Calculated properties

| compound | symmetry | case | method | result |
|---|---|---|---|---|
| Zr2TcIn | P4/mmm | - | r2SCAN meta-GGA | r2SCAN resistivity of a square wire of width 8 nm at room temperature, including any spin-orbit correction 64.4 μΩ·cm; Drude relaxation time at room temperature (r2SCAN, with any spin-orbit correction) 22.6 fs; Ziman resistivity ρ_e-ph at T = 77 K (r²SCAN plus SOC correction, if any) 5.15 μΩ·cm; ω_p (r2SCAN + SOC correction, if any) 2.58 eV; (1/ρ)(dρ/dT) of the phonon-limited resistivity at room temperature in r2SCAN with any SOC correction 0.361 % per K; electrical resistivity anisotropy ratio (max/min) 1.13 |
| Ru7B3 | P63mc | - | r2SCAN meta-GGA | r2SCAN resistivity of a square wire of width 8 nm at room temperature, including any spin-orbit correction 119.4 μΩ·cm; Drude relaxation time at room temperature (r2SCAN, with any spin-orbit correction) 4.9 fs; Ziman resistivity ρ_e-ph at T = 77 K (r²SCAN plus SOC correction, if any) 19.06 μΩ·cm; ω_p (r2SCAN + SOC correction, if any) 2.72 eV; (1/ρ)(dρ/dT) of the phonon-limited resistivity at room temperature in r2SCAN with any SOC correction 0.376 % per K; ratio of worst-direction to best-direction resistivity in r2SCAN, after any SOC correction 1.45 |
| InMoZr₂ | P4/mmm | - | r2SCAN meta-GGA | r2SCAN resistivity of a square wire of width 8 nm at room temperature, including any spin-orbit correction 44.8 μΩ·cm; Drude relaxation time at room temperature (r2SCAN, with any spin-orbit correction) 9.3 fs; Ziman resistivity ρ_e-ph at T = 77 K (r²SCAN plus SOC correction, if any) 6.05 μΩ·cm; ω_p (r2SCAN + SOC correction, if any) 3.89 eV; (1/ρ)(dρ/dT) of the phonon-limited resistivity at room temperature in r2SCAN with any SOC correction 0.355 % per K; ratio of worst-direction to best-direction resistivity in r2SCAN, after any SOC correction 1.72 |
| In₂MgLi₅ | R3̄m | spin-orbit: if heavy | r2SCAN meta-GGA | r2SCAN resistivity of a square wire of width 8 nm at room temperature, including any spin-orbit correction 23.2 μΩ·cm |
| Ga₂Mg₃Y | Immm | - | r2SCAN meta-GGA | r2SCAN resistivity of a square wire of width 8 nm at room temperature, including any spin-orbit correction 117.1 μΩ·cm; Drude relaxation time at room temperature (r2SCAN, with any spin-orbit correction) 9.7 fs; Ziman resistivity ρ_e-ph at T = 77 K (r²SCAN plus SOC correction, if any) 14.72 μΩ·cm; ω_p (r2SCAN + SOC correction, if any) 2.52 eV; (1/ρ)(dρ/dT) of the phonon-limited resistivity at room temperature in r2SCAN with any SOC correction 0.353 % per K; ratio of worst-direction to best-direction resistivity in r2SCAN, after any SOC correction 1.12 |
| InTi₂N MAX phase | - | - | r2SCAN meta-GGA | r2SCAN resistivity of a square wire of width 8 nm at room temperature, including any spin-orbit correction 54.5 μΩ·cm; Drude relaxation time at room temperature (r2SCAN, with any spin-orbit correction) 12.6 fs; Ziman resistivity ρ_e-ph at T = 77 K (r²SCAN plus SOC correction, if any) 2.89 μΩ·cm; ω_p (r2SCAN + SOC correction, if any) 3.40 eV; (1/ρ)(dρ/dT) of the phonon-limited resistivity at room temperature in r2SCAN with any SOC correction 0.424 % per K; electrical resistivity anisotropy ratio (max/min) 1.09 |
| AlZr₈ | I4/mmm | - | r2SCAN meta-GGA | r2SCAN resistivity of a square wire of width 8 nm at room temperature, including any spin-orbit correction 111.1 μΩ·cm; Drude relaxation time at room temperature (r2SCAN, with any spin-orbit correction) 5.3 fs; Ziman resistivity ρ_e-ph at T = 77 K 17.61 μΩ·cm; ω_p (r2SCAN + SOC correction, if any) 3.08 eV; (1/ρ)(dρ/dT) of the phonon-limited resistivity at room temperature in r2SCAN with any SOC correction 0.351 % per K; ratio of worst-direction to best-direction resistivity in r2SCAN, after any SOC correction 1.10 |
| Sc₅SeS₄ | R3̄m | - | r2SCAN meta-GGA | r2SCAN resistivity of a square wire of width 8 nm at room temperature, including any spin-orbit correction 54.1 μΩ·cm; Drude relaxation time at room temperature (r2SCAN, with any spin-orbit correction) 4.1 fs; Ziman resistivity ρ_e-ph at T = 77 K (r²SCAN plus SOC correction, if any) 7.84 μΩ·cm; ω_p (r2SCAN + SOC correction, if any) 4.94 eV; (1/ρ)(dρ/dT) of the phonon-limited resistivity at room temperature in r2SCAN with any SOC correction 0.361 % per K; electrical resistivity anisotropy ratio (max/min) 1.54 |
| δ′-Ti₂N | - | - | r2SCAN meta-GGA | r2SCAN resistivity of a square wire of width 8 nm at room temperature, including any spin-orbit correction 50.6 μΩ·cm; Drude relaxation time at room temperature (r2SCAN, with any spin-orbit correction) 13.4 fs; Ziman resistivity ρ_e-ph at T = 77 K (r²SCAN plus SOC correction, if any) 3.97 μΩ·cm; ω_p (r2SCAN + SOC correction, if any) 3.09 eV; temperature coefficient of the phonon-limited resistivity at room temperature 0.418 % per K; ratio of worst-direction to best-direction resistivity in r2SCAN, after any SOC correction 1.30 |
| Y₆P₅ | C2/m | - | r2SCAN meta-GGA | r2SCAN resistivity of a square wire of width 8 nm at room temperature, including any spin-orbit correction 59.4 μΩ·cm; Drude relaxation time at room temperature (r2SCAN, with any spin-orbit correction) 31.8 fs; Ziman resistivity ρ_e-ph at T = 77 K (r²SCAN plus SOC correction, if any) 2.57 μΩ·cm; ω_p (r2SCAN + SOC correction, if any) 2.56 eV; (1/ρ)(dρ/dT) of the phonon-limited resistivity at room temperature in r2SCAN with any SOC correction 0.390 % per K; electrical resistivity anisotropy ratio (max/min) 1.20 |
| Cu₃Li₂Si | R3̄m | - | r2SCAN meta-GGA | r2SCAN resistivity of a square wire of width 8 nm at room temperature, including any spin-orbit correction 15.5 μΩ·cm; Drude relaxation time at room temperature (r2SCAN, with any spin-orbit correction) 9.8 fs; Ziman resistivity ρ_e-ph at T = 77 K (r²SCAN plus SOC correction, if any) 1.55 μΩ·cm; ω_p (r2SCAN + SOC correction, if any) 6.33 eV; (1/ρ)(dρ/dT) of the phonon-limited resistivity at room temperature in r2SCAN with any SOC correction 0.385 % per K; ratio of worst-direction to best-direction resistivity in r2SCAN, after any SOC correction 1.94 |
| Zn₃Ni₂Sc₃ | Cmcm | spin-orbit: if heavy | r2SCAN meta-GGA | r2SCAN resistivity of a square wire of width 8 nm at room temperature, including any spin-orbit correction 59.6 μΩ·cm |
| Ga₃Zr₃C | Fd3̄m | - | r2SCAN meta-GGA | r2SCAN resistivity of a square wire of width 8 nm at room temperature, including any spin-orbit correction 159.6 μΩ·cm; Drude relaxation time at room temperature (r2SCAN, with any spin-orbit correction) 7.3 fs; Ziman resistivity ρ_e-ph at T = 77 K 19.52 μΩ·cm; ω_p (r2SCAN + SOC correction, if any) 2.29 eV; (1/ρ)(dρ/dT) of the phonon-limited resistivity at room temperature in r2SCAN with any SOC correction 0.369 % per K; ratio of worst-direction to best-direction resistivity in r2SCAN, after any SOC correction 1.00 |
| BeNi₅B₂ | I4/mcm | - | r2SCAN meta-GGA | r2SCAN resistivity of a square wire of width 8 nm at room temperature, including any spin-orbit correction 33.4 μΩ·cm; electron momentum relaxation time at room temperature (Drude model) 16.0 fs; Ziman resistivity ρ_e-ph at T = 77 K (r²SCAN plus SOC correction, if any) 3.32 μΩ·cm; r2SCAN plasma frequency 3.44 eV; (1/ρ)(dρ/dT) of the phonon-limited resistivity at room temperature in r2SCAN with any SOC correction 0.399 % per K; ratio of worst-direction to best-direction resistivity in r2SCAN, after any SOC correction 1.16 |
| Ag₄Mg₂Sr | I4/mmm | - | r2SCAN meta-GGA | r2SCAN resistivity of a square wire of width 8 nm at room temperature, including any spin-orbit correction 30.0 μΩ·cm; Drude relaxation time at room temperature (r2SCAN, with any spin-orbit correction) 15.1 fs; Ziman resistivity ρ_e-ph at T = 77 K 2.12 μΩ·cm; ω_p (r2SCAN + SOC correction, if any) 5.42 eV; (1/ρ)(dρ/dT) of the phonon-limited resistivity at room temperature in r2SCAN with any SOC correction 0.351 % per K; ratio of worst-direction to best-direction resistivity in r2SCAN, after any SOC correction 1.03 |
| NiZn4 | P213 | spin-orbit: if heavy | r2SCAN meta-GGA | r2SCAN resistivity of a square wire of width 8 nm at room temperature, including any spin-orbit correction 35.6 μΩ·cm |
| Ti₅Ge₃ | P6₃/mcm | - | r2SCAN meta-GGA | r2SCAN resistivity of a square wire of width 8 nm at room temperature, including any spin-orbit correction 45.0 μΩ·cm; Drude relaxation time at room temperature (r2SCAN, with any spin-orbit correction) 15.4 fs; Ziman resistivity ρ_e-ph at T = 77 K (r²SCAN plus SOC correction, if any) 6.81 μΩ·cm; ω_p (r2SCAN + SOC correction, if any) 2.38 eV; (1/ρ)(dρ/dT) of the phonon-limited resistivity at room temperature in r2SCAN with any SOC correction 0.381 % per K; ratio of worst-direction to best-direction resistivity in r2SCAN, after any SOC correction 2.09 |
| AlRhY | Pnma | - | r2SCAN meta-GGA | r2SCAN resistivity of a square wire of width 8 nm at room temperature, including any spin-orbit correction 37.9 μΩ·cm; electron momentum relaxation time at room temperature (Drude model) 7.98 fs; Ziman resistivity ρ_e-ph at T = 77 K (r²SCAN plus SOC correction, if any) 8.06 μΩ·cm; r2SCAN plasma frequency 3.68 eV; (1/ρ)(dρ/dT) of the phonon-limited resistivity at room temperature in r2SCAN with any SOC correction 0.357 % per K; ratio of worst-direction to best-direction resistivity in r2SCAN, after any SOC correction 4.66 |
| Al₂Zn | P3̄m1 | - | r2SCAN meta-GGA | r2SCAN resistivity of a square wire of width 8 nm at room temperature, including any spin-orbit correction 8.6 μΩ·cm; Drude relaxation time at room temperature (r2SCAN, with any spin-orbit correction) 10.4 fs; Ziman resistivity ρ_e-ph at T = 77 K (r²SCAN plus SOC correction, if any) 0.50 μΩ·cm; ω_p (r2SCAN + SOC correction, if any) 11.23 eV; (1/ρ)(dρ/dT) of the phonon-limited resistivity at room temperature in r2SCAN with any SOC correction 0.379 % per K; ratio of worst-direction to best-direction resistivity in r2SCAN, after any SOC correction 1.14 |
| Ga₂Sr | P6/mmm | - | r2SCAN meta-GGA | r2SCAN resistivity of a square wire of width 8 nm at room temperature, including any spin-orbit correction 39.1 μΩ·cm; Drude relaxation time at room temperature (r2SCAN, with any spin-orbit correction) 11.7 fs; Ziman resistivity ρ_e-ph at T = 77 K (r²SCAN plus SOC correction, if any) 4.95 μΩ·cm; ω_p (r2SCAN + SOC correction, if any) 3.89 eV; (1/ρ)(dρ/dT) of the phonon-limited resistivity at room temperature in r2SCAN with any SOC correction 0.354 % per K; electrical resistivity anisotropy ratio (max/min) 2.44 |
| GaLi | Fd3̄m | - | r2SCAN meta-GGA | r2SCAN resistivity of a square wire of width 8 nm at room temperature, including any spin-orbit correction 158.2 μΩ·cm; Drude relaxation time at room temperature (r2SCAN, with any spin-orbit correction) 32.3 fs; Ziman resistivity ρ_e-ph at T = 77 K 6.12 μΩ·cm; ω_p (r2SCAN + SOC correction, if any) 2.00 eV; (1/ρ)(dρ/dT) of the phonon-limited resistivity at room temperature in r2SCAN with any SOC correction 0.363 % per K; ratio of worst-direction to best-direction resistivity in r2SCAN, after any SOC correction 1.00 |
| CuPd₃Zr₂ | P4mm | - | r2SCAN meta-GGA | r2SCAN resistivity of a square wire of width 8 nm at room temperature, including any spin-orbit correction 26.8 μΩ·cm; Drude relaxation time at room temperature (r2SCAN, with any spin-orbit correction) 26.9 fs; Ziman resistivity ρ_e-ph at T = 77 K (r²SCAN plus SOC correction, if any) 2.02 μΩ·cm; ω_p (r2SCAN + SOC correction, if any) 4.02 eV; temperature coefficient of the phonon-limited resistivity at room temperature 0.354 % per K; ratio of worst-direction to best-direction resistivity in r2SCAN, after any SOC correction 1.61 |
| Al₃Ag₂La | P6/mmm | - | r2SCAN meta-GGA | r2SCAN resistivity of a square wire of width 8 nm at room temperature, including any spin-orbit correction 34.0 μΩ·cm; Drude relaxation time at room temperature (r2SCAN, with any spin-orbit correction) 14.1 fs; Ziman resistivity ρ_e-ph at T = 77 K (r²SCAN plus SOC correction, if any) 2.97 μΩ·cm; ω_p (r2SCAN + SOC correction, if any) 4.46 eV; (1/ρ)(dρ/dT) of the phonon-limited resistivity at room temperature in r2SCAN with any SOC correction 0.362 % per K; ratio of worst-direction to best-direction resistivity in r2SCAN, after any SOC correction 1.04 |
| ZnLa₃O | Imma | - | r2SCAN meta-GGA | r2SCAN resistivity of a square wire of width 8 nm at room temperature, including any spin-orbit correction 113.3 μΩ·cm; Drude relaxation time at room temperature (r2SCAN, with any spin-orbit correction) 5.9 fs; Ziman resistivity ρ_e-ph at T = 77 K (r²SCAN plus SOC correction, if any) 20.66 μΩ·cm; ω_p (r2SCAN + SOC correction, if any) 2.93 eV; temperature coefficient of the phonon-limited resistivity at room temperature 0.347 % per K; ratio of worst-direction to best-direction resistivity in r2SCAN, after any SOC correction 1.17 |